DFT results

otherwise hydrogen-covered silicon (110) surface, reaction B(CH3)3(g) → B(CH3)2* + CH3* (dissociative adsorption) at two bonded surface atoms (bare Si and bare Si), in-plane supercell area 1.25 nm² by HSE06-D3(BJ)//r²SCAN+rVV10 with a ωB97M-V cluster correction (remark: not checked against measurements) -> energy of adsorption before reaction, with negative values for bound states -0.38 eV, product energy referenced to the separated reactants -2.01 eV
hydroxylated (0001) surface of α-quartz SiO2 with 9.7 geminal silanol groups nm⁻², etch step (*O)Si(OH)3 + HCOOH(g) → *OH + Si(OCHO)(OH)3(g) (HCOOH breaking the last Si-O back bond; once the site has reacted with 1 H2O), 1.44 nm² slab cell by ωB97M-V//r²SCAN+rVV10 with a CCSD(T) cluster correction (remark: not checked against measurements) -> energy of adsorption before the reaction step (negative if bound) -0.69 eV, ΔE (separated reactants → separated products) 0.99 eV, energy of the adsorbed product state with respect to the separated reactants -0.16 eV, desorption energy of the product molecule 1.15 eV